amorphous ternary oxide containing gallium and zinc in a mole ratio of 2 to 1, O atom (bonded to 3 Ga; 2.37 Å from the defect) at interstitial H (charge -1; as H on metal; nearest metals Ga at 1.5 Å, Ga at 2.5 Å, Ga at 2.8 Å, Ga at 3.0 Å and Ga at 3.1 Å)
functional: r2SCAN
remark: not checked against measurements; a learned potential made the glass; usually not the lowest form at this charge; without the cell's charged background, about 0.2 eV higher per unit of positive charge; with the core hole its sign may differ
O 1s BE shift (initial state only) vs. mean O BE of the defect-free film: 0.49 eV
O 1s binding energy shift without final-state effects, relative to the same atom in the absence of the defect: -0.02 eV

reaction CH2C(O)O* + O* → CHC(O)O* + OH* on the Ir(100) surface
functional: RPBE//rev-vdW-DF2
activation energy relative to the separately adsorbed reactants: 1.26 eV